Computed values

[r2SCAN+rVV10] (101) surface of α-cristobalite SiO2 with a single-silanol density of 4.9 nm⁻², C atom (bonded to 3 H and Al; one of 2 alike) of intact adsorbed AlMe2(OiPr), coverage = 0.61/nm2: length of the shortest carbon–hydrogen bond = 1.09 Å, maximum C–H bond length = 1.10 Å, C-Al bond distance = 1.95 Å, height relative to the topmost heavy atom of the surface before adsorption = 1.2 Å